| Crystal | Symmetry | System | Method | Remark | Volume [Å³ per atom] |
|---|---|---|---|---|---|
| Pd8SbP2 | C2/m | -0.75% biaxial strain in the (100) plane | DFT (PBEsol) | - | 14.9 |
| CoFe8Pt3 | P2/m | - | EAM (force field) | - | 11.9 |
| antiperovskite Ti3InN | - | -2.4% uniaxial strain along [001] | r2SCAN meta-GGA | - | 14.7 |
| CrAl3 | I4/mmm | +2% uniaxial strain along [001] | MACE-MPA-0 (machine-learned potential) | not the ground state | 14.6 |